With r2SCAN, we obtain for Ba₂HfSnO₆ (space group Fm-3m, No. 225) a calculated density of 7.75 g/cc, an energy relative to the most stable decomposition products of -8 meV/atom and an E_coh per atom of 6.15 eV per atom.
With r2SCAN, we obtain for CeP₂O₇ (space group R-3, No. 148) (no spin) a calculated density of 2.92 g/cc and an E_coh per atom of 5.84 eV per atom.
With r2SCAN, we obtain for NaCl3 (space group R-3m) a calculated density of 1.86 g/cc, an energy relative to the most stable decomposition products of 59 meV/atom and an E_coh per atom of 2.29 eV per atom.
With r2SCAN, we obtain for rock-salt YTe (space group Fm-3m) a calculated density of 6.14 g/cc, an energy relative to the most stable decomposition products of 36 meV/atom, an E_coh per atom of 4.71 eV per atom and an electronic DOS g(EF) of 0.57 per eV per atom.
With r2SCAN, we obtain for Li6CaCu (space group P4/mmm) a calculated density of 1.44 g/cc, an energy relative to the most stable decomposition products of 95 meV/atom, an E_coh per atom of 1.86 eV per atom and an electronic DOS g(EF) of 0.44 per eV per atom.
Calculations on BaRhSi₃ (space group I4mm, No. 107) with r2SCAN yield a calculated density of 5.56 g/cc, an energy relative to the most stable decomposition products of 74 meV/atom, an E_coh per atom of 4.84 eV per atom and an electronic DOS g(EF) of 0.34 per eV per atom.
With r2SCAN+rVV10, we obtain for Sr₂Ga₂Se (space group R-3m, No. 166) a calculated density of 4.79 g/cc, an energy relative to the most stable decomposition products of 16 meV/atom, an E_coh per atom of 3.83 eV per atom and an electronic DOS g(EF) of 0.28 per eV per atom.
With r2SCAN+rVV10, we obtain for CdIn₂Se₄ (space group I-42m, No. 121) a calculated density of 5.50 g/cc and an E_coh per atom of 3.20 eV per atom. Experimentally, CdIn2Se4 (P-42m) has a density of 5.54 g/cm³ (direct experimental density, not x-ray).
With rev-vdW-DF2, we obtain for SbTe (space group P-3m1, No. 164) a calculated density of 6.37 g/cc, an energy relative to the most stable decomposition products of 2 meV/atom and an electronic DOS g(EF) of 0.02 per eV per atom.
With r2SCAN, we obtain for LaCdSnSb (space group P4/nmm, No. 129) a calculated density of 7.33 g/cc, an energy relative to the most stable decomposition products of 117 meV/atom, an E_coh per atom of 3.35 eV per atom and an electronic DOS g(EF) of 0.24 per eV per atom.
Calculations on SrDyAlO₄ (space group I4mm, No. 107) with r2SCAN yield a calculated density of 6.87 g/cc and an energy relative to the most stable decomposition products of 30 meV/atom.
Calculations on RbAuI₂ (space group C2/m, No. 12) with r2SCAN+rVV10 yield a calculated density of 5.64 g/cc, an energy relative to the most stable decomposition products of 84 meV/atom and an E_coh per atom of 2.70 eV per atom.
With r2SCAN+D4, we obtain for claudetite I (As₂O₃) a calculated density of 4.23 g/cc and an energy relative to the most stable decomposition products of -124 meV/atom. Experiment gives it a density of 4020 kg/m³ (monoclinic (claudetite II)).
Calculations on LiPtCu₂ (space group P4/mmm, No. 123) with PBEsol yield a calculated density of 11.18 g/cc and an electronic DOS g(EF) of 0.36 per eV per atom.
With r2SCAN, we obtain for CaLaTc4Si4 (space group P4/nmm) a calculated density of 6.32 g/cc, an energy relative to the most stable decomposition products of 26 meV/atom, an E_coh per atom of 5.53 eV per atom and an electronic DOS g(EF) of 0.68 per eV per atom.
Calculations on ScRh₆Ir₂ (space group Immm, No. 71) with r2SCAN yield a calculated density of 13.45 g/cc, an E_coh per atom of 5.90 eV per atom and an electronic DOS g(EF) of 1.194 per eV per atom.
Calculations on Y2Pt2O7 (space group Fd-3m) with r2SCAN yield a calculated density of 8.55 g/cc, an energy relative to the most stable decomposition products of -120 meV/atom and an E_coh per atom of 5.84 eV per atom.
With r2SCAN, we obtain for Li₂SiAs₂ (space group Fdd2, No. 43) a calculated density of 3.27 g/cc and an E_coh per atom of 3.21 eV per atom.
Calculations on Rb₂CrO₄ (space group Pnma, No. 62) with r2SCAN+rVV10 yield a calculated density of 3.80 g/cc, an energy relative to the most stable decomposition products of -193 meV/atom and an E_coh per atom of 4.59 eV per atom. When Rb2CrO4 (Pnma) is measured, the density is 3.5 g/cm³ (orthorhombic).
Calculations on TaMoB₂ (space group Amm2, No. 38) with r2SCANh yield a calculated density of 11.59 g/cc.
With r2SCAN, we obtain for Li₄Sr₃Si₂N₆ (space group C2/m, No. 12) a calculated density of 3.91 g/cc, an energy relative to the most stable decomposition products of -17 meV/atom and an E_coh per atom of 4.39 eV per atom.
With r2SCAN+rVV10, we obtain for CsPdBr₃ (space group C2/m, No. 12) a calculated density of 4.30 g/cc, an energy relative to the most stable decomposition products of 100 meV/atom and an E_coh per atom of 2.95 eV per atom.
Calculations on CsCl-type CsF with r2SCAN+rVV10 yield a calculated density of 5.42 g/cc, an energy relative to the most stable decomposition products of 50 meV/atom and an E_coh per atom of 3.70 eV per atom. Experiment gives CsF (Fm-3m) a density of 4.64 g/cm³ (single crystal) and a cohesive energy of 711 kJ/mol (heats of formation).
Calculations on ThPt₂Ge₂ (space group P4/nmm, No. 129) with r2SCAN yield a calculated density of 13.38 g/cc, an energy relative to the most stable decomposition products of -59 meV/atom, an E_coh per atom of 6.00 eV per atom and an electronic DOS g(EF) of 0.34 per eV per atom.
With PBE, we obtain for NaGeP (space group P63mc) a calculated density of 3.09 g/cc, an energy relative to the most stable decomposition products of 29 meV/atom and an E_coh per atom of 3.04 eV per atom.
With r2SCAN+rVV10, we obtain for InGaHfS₅ (space group R3m, No. 160) a calculated density of 4.87 g/cc and an E_coh per atom of 4.62 eV per atom.
Calculations on K₂TeS₂ (space group Cmc2₁, No. 36) with r2SCAN+rVV10 yield a calculated density of 3.13 g/cc, an energy relative to the most stable decomposition products of -27 meV/atom and an E_coh per atom of 3.08 eV per atom.
With r2SCAN, we obtain for NbO₂F (space group P3m1, No. 156) a calculated density of 3.65 g/cc and an E_coh per atom of 6.29 eV per atom. In the lab, NbO2F (cubic, Pm-3m) shows a density of 4 g/cm³ (298 K).
With r2SCAN, we obtain for Y₇Sc₂Rh₃Cu₃ (space group R3, No. 146) a calculated density of 5.89 g/cc, an E_coh per atom of 4.81 eV per atom and an electronic DOS g(EF) of 1.022 per eV per atom.
Calculations on ScGa₃N₄ (space group P3m1, No. 156) with r2SCAN yield a calculated density of 5.55 g/cc and an E_coh per atom of 4.89 eV per atom.
Calculations on CaYCdIn (space group F-43m, No. 216) with PBEsol yield a calculated density of 5.69 g/cc and an electronic DOS g(EF) of 0.43 per eV per atom.
With r2SCAN+rVV10, we obtain for SrZnSi2 (space group Cmcm) a calculated density of 4.30 g/cc, an energy relative to the most stable decomposition products of 30 meV/atom, an E_coh per atom of 3.70 eV per atom and an electronic DOS g(EF) of 0.23 per eV per atom.